Those unreacted O-H bonds that were held in place (3 per cell) around the step O-H* + Si2Cl6 → O-Si(SiCl3)Cl2* + HCl (SiCl3 = trichlorosilyl) on hydroxylated m-HfO2(-111) surface (OH coverage: 2.3 nm⁻² terminal, 2.3 nm⁻² bridging) (cell area 1.3 nm²) was studied in finite-field PBEsol (remark: not checked against measurements; each bond is taken as a local mode), where its summed infrared intensity of their stretches (before the step, field normal to the surface) equals 62 km/mol.